{"compound": "cubic Y2O3", "space_group": "Ia-3", "system": "Mn migration by the interstitial mechanism, path: the lowest for long-range travel, charge +3", "method": "r2SCAN", "remark": "depends on the cell's size; a rival form or path lies close; the supercell may bias an open shell's anisotropy; not checked against measurements", "migration barrier at a hydrostatic volumetric strain of -1.5% [eV]": 0.983, "migration barrier at a hydrostatic volumetric strain of +1.5% [eV]": 1.097, "diffusion barrier with -2% equibiaxial strain applied in the (001) plane (most favourable orientation) [eV]": 0.769, "diffusion barrier with +2% equibiaxial strain applied in the (001) plane (most favourable orientation) [eV]": 0.828, "lowest migration barrier over all orientations with uniaxial stress along [110] giving -1% strain [eV]": 0.963, "lowest migration barrier over all orientations with uniaxial stress along [110] giving +1% strain [eV]": 0.939}